Computed values

Within r²SCAN, trigonal nickel beryllium phosphide (Ni2Be2P) (P3m1) is found to have a total magnetic moment per atom of 0.00 Bohr magnetons per atom. Within vdW-DF-cx, triclinic Re4PS8Br2 (P-1) is found to have a total magnetic moment per atom of 0.00 Bohr magnetons per atom.